Computed values

When Be on Si's site next to F on C's site in 4H-SiC (P63mc) (4H polytype, charge +1, on the C site with 4 Si at 1.89 Å and the Si site with 4 C at 1.89 to 1.90 Å) is calculated with r²SCAN (remark: such values missed their lab check), the C 1s binding energy shift relative to defect-free bulk in the initial-state approximation (single atom 2.2 Å from the defect centre) is -0.50 eV, the initial-state contribution to the C 1s XPS binding-energy shift from the pristine crystal, averaged over 2 atoms 2.4 Å from the defect centre is -0.47 eV, the initial-state contribution to the Si 2p XPS binding-energy shift from the pristine crystal, averaged over 2 atoms 2.6 Å from the defect centre is 1.52 eV, the Si 2p binding energy shift relative to defect-free bulk in the initial-state approximation (single atom 3.0 Å from the defect centre) is 1.44 eV, the initial-state ΔEB(C 1s) w.r.t. perfect crystal (avg. of 2 atoms at r = 3.2 Å from defect center, lower-valued of 2 site types at this r) is 0.58 eV and the initial-state C 1s core-level binding energy shift relative to the pristine crystal, averaged over 2 atoms at 3.2 Å from the defect center (higher value of 2 inequivalent site types at that distance) is 0.70 eV. When N on a lattice site paired with Al on a lattice site in cubic C (Fd-3m, cubic) (in the q = -2 charge state) is calculated with r²SCAN (remark: such values missed their lab check; one k-point can split like atoms by about 0.3 eV), the initial-state contribution to the C 1s XPS binding-energy shift from the pristine crystal, averaged over 2 atoms 2.8 Å from the defect centre is -1.94 eV, the initial-state contribution to the C 1s XPS binding-energy shift from the pristine crystal, averaged over 2 atoms 2.9 Å from the defect centre is -1.71 eV, the initial-state ΔEB(C 1s) w.r.t. perfect crystal (avg. of 2 atoms at r = 3.0 Å from defect center, lower-valued of 2 site types at this r) is -1.48 eV and the C 1s BE shift vs. defect-free bulk in the initial-state approximation (single atom 3.0 Å from the defect centre, higher-valued of 2 environments at this distance) is -1.31 eV.